bixbyite indium oxide (Ia-3), Zr_In-O_i, charge 0, spin 1/2, on the In site with 6 O at a mean 2.19 Å, about C1 symmetry, nucleus: In with 6 O at 2.10 to 2.23 Å, 2.1 Å from the atom with the most spin / r²SCAN on HSE06 geometries (remark: this charge is never the stable one) / quadrupole coupling eQVzz/h of ¹¹⁵In 179 MHz / net spin on the atom (in its Voronoi cell) -0.005 electrons